Computed values

[ωB97X-D3(BJ)] gaseous CoF2(NH2)⁺, sextet, cation of: amidodifluorocobalt (remark: a ground state's spin is unsure): Co-F distance (center to ligand) = 1.684 Å, Co-N distance = 2.000 Å, F-Co-F angle = 148 degrees, F-Co-N angle = 106 degrees